Formula & Method & Remark & Static k value \\
\hline
spinel HgAl$_{2}$S$_{4}$ & DFT-PBE & doubtful & 15 \\